Compound  Symmetry  Method  Effective LO phonon energy ħω_LO [meV]
AgAl3As2Se2  P-4m2  r2SCAN meta-GGA  38
BaSn2Te3  P-3m1  r²SCAN+rVV10 and r²SCAN  14
MoO3 (molybdenum trioxide)  R3c  r2SCAN meta-GGA  66
Pt2Sc2O7  Fd-3m  r2SCAN meta-GGA  51
CdZn4Se5  R3m  r2SCAN meta-GGA  29
CaLaAsSe  R3m  r²SCAN+rVV10 and r²SCAN  27
SnO  Pmn21  r²SCAN+rVV10 and r²SCAN  57
AgZnGaSe3  Cm  r²SCAN+rVV10 and r²SCAN  29
Be2(BO3)F  R-3c  r2SCAN meta-GGA  122
MgHfN2  Pnma  r2SCAN meta-GGA  78
ZrRhBi  F-43m  r2SCAN meta-GGA  28
Cu2BeGeS4  I-42m  r2SCAN meta-GGA  50
AuIrS2  R-3m  r2SCAN meta-GGA  14
Lu7YO12  I212121  r2SCAN meta-GGA  70
Ca2Sb2S5  P21/c  r²SCAN+rVV10 and r²SCAN  31
SrCaP2  P-62m  r²SCAN+rVV10 and r²SCAN  34
K2TiF6  P-3m1  r2SCAN meta-GGA  42
Sr3Al2P4  C2/c  r2SCAN meta-GGA  33
In2Se2S  I41md  r²SCAN+rVV10 and r²SCAN  22
Cs2PdAs2  Cmcm  r²SCAN+rVV10 and r²SCAN  11
ZnGa2S4  P-42m  r2SCAN meta-GGA  38
Li2B2Se5  C2/c  r2SCAN meta-GGA  40
MgZnSeS  P3m1  r2SCAN meta-GGA  40
BaYAgS3  Cmcm  r2SCAN meta-GGA  30